Calculated properties

We ran AM05 on neutral antisite Ir on the Mg sublattice in cubic FeIr2Mg (Fm-3m) (32-atom cell) and found that its electronic density of states near the Fermi level (within about 0.4 eV) is 0.649 states/eV per atom, its degree of spin polarisation around EF is 19.65 %, its total magnetic moment per cell is 34.28 μB and its largest local spin magnetic moment μ_spin is 3.180 μB.
When orthorhombic Au4CuPd3 (Cmmm) is calculated with EAM (force field), the bulk modulus K is 170 GPa.
We ran DFT-r2SCAN on the (10-11) surface of NiAl6 (R-3) (13.8 Å film) and found that its theoretical energy band gap is 0.00 eV.
We ran HSE03 on a (10-10) slab of hexagonal FeGa3Mg2 (P63/mmc) (9.0 Å film) and found that its theoretical energy band gap is 0.00 eV.
When tetragonal Te4Ti (P4/mcc) is calculated with DFT-PBEsol, the volume is 27.7 Å^3/atom.
We ran DFT-PBEsol on a (0 1 0) slab of monoclinic Ga5InMg6 (C2/m) (19.3 Å film) and found that its electronic density of states near the Fermi level (within about 0.2 eV) is 0.420 states/eV per atom.
We ran HISS on a (11-20) slab of rhombohedral ordered MgSe0.5Te0.5 (R-3m) (6.0 Å film) and found that its electron affinity (EA) is 4.19 eV.
We ran DFT-HSE06 on Bi at the In position in monoclinic Co2InMnN (P2/m) (1 in 6) (remark: not the ground state; doubtful: the cells may be in different spin or electronic states, so their differences needn't come from the stated change) and found that its electronic density of states near the Fermi level (within about 0.4 eV) is 0.180 states/eV per atom, its degree of spin polarisation around EF is 21.07 % and its total magnetic moment per cell is 37.99 μB.